Simulation summary

[DFT (r2SCAN)] InAlO3(100) slab (Pnma), 10.5 Å thick: ionization energy = 7.00 eV
[hybrid DFT (HSE06)] LuScO3(100) slab (Pnma), 11.3 Å thick: ionization energy = 6.81 eV
[hybrid DFT (HSE06)] AlP3, thin (10-11)-oriented layer, roughly 10 Å in thickness, outermost Al sites occupied by Ga (remark: doubtful: this k-mesh is coarse for a metal): ionization energy = 4.89 eV
[DFT (PBEsol)] MgZnSe2 (Pna21), (110) surface, 10.7 Å film: ionization energy = 5.70 eV
[DFT (r2SCAN)] In2Ga3As3Sb2(010) slab (Cm), 4.2 Å thick: ionization energy = 5.22 eV
[DFT (PBEsol)] HfSn2GeO8(001) slab (Immm), 10.0 Å thick: ionization energy = 6.92 eV
[DFT (r2SCAN)] Ga3BNAs3(010) slab (Cm), 3.7 Å thick: ionization energy = 5.54 eV
[DFT (PBEsol)] CdSiPAs(010) slab (Cc), 12.2 Å thick: ionization energy = 5.31 eV
[DFT (LDA)] Sn5S8Se2 (C2/m), ultrathin sheet, 1 layer thick: ionization energy = 6.42 eV
[DFT (PBEsol)] Ra2TeF2(100) slab (I4/mmm), 8.9 Å thick: ionization energy = 2.30 eV
[HSEsol+SOC] LaBrI2(001) slab (P2_1/m), 22.5 Å thick: ionization energy = 6.85 eV
[SOGGA] Cd5Se3Te2(010) slab (R3m), 4.4 Å thick: ionization energy = 5.56 eV
[DFT (r2SCAN)] NaCa3Bi2H(100) slab (Immm), 9.2 Å thick: ionization energy = 2.75 eV
[MS0] BiAlTe3(010) slab (P2_1/m), 12.4 Å thick: ionization energy = 5.22 eV
[hybrid DFT (HSE06)] CaB2C2(100) slab (I4/mcm), 10.7 Å thick: ionization energy = 5.47 eV
[DFT (PBEsol)] FrAlPo2(001) slab (C2/c), 12.3 Å thick: ionization energy = 4.63 eV
[DFT (LDA)] RbCl2F(010) slab (Cm), 4.6 Å thick: ionization energy = 6.65 eV
[HISS] Hf2PtSe4Te2 (Cm), ultrathin sheet, 2-layer (remark: doubtful): ionization energy = 5.41 eV
[HSE12s+SOC] WTiO4(110) slab (Pmc2_1), 3.6 Å thick (remark: doubtful: this k-mesh is coarse for a metal): ionization energy = 5.41 eV
[hybrid DFT (HSE06)] Ga2V2O7(110) slab (C2/m), 4.9 Å thick (remark: doubtful: the cells may be in different spin or electronic states, so their differences needn't come from the stated change): ionization energy = 6.07 eV
[hybrid DFT (HSE06)] Cd3Zn2SeTe4(010) slab (Imm2), 8.8 Å thick: ionization energy = 5.73 eV
[DFT (LDA)] KNa2P(100) slab (Pmmn), 19.6 Å thick: ionization energy = 3.39 eV
[DFT (r2SCAN)] Si5C3(11-20) slab (P3m1), 6.3 Å thick: ionization energy = 4.79 eV
[DFT (r2SCAN)] CaThI6 (C2/m), ultrathin sheet, 1 layer thick: ionization energy = 6.70 eV